| crystal | system | functional | remark | ⁷¹Ga quadrupole coupling C_Q (eQV_zz/h) [MHz] |
|---|---|---|---|---|
| amorphous InGaZnO4 of low density (4.75 g/cm³) | Ga atom (bonded to 4 O; 3.95 Å from the defect) at an O vacancy holding two H (charge +2; as one H on metal and a hydroxyl; the missing O was bonded to 1 Ga and 2 Zn; nearest metals Ga at 1.8 Å, Zn at 2.5 Å, Zn at 2.8 Å, In at 3.1 Å and Ga at 3.7 Å) | LAK on r2SCAN geometries | such values missed their lab check; a learned potential made the glass | -16.3 |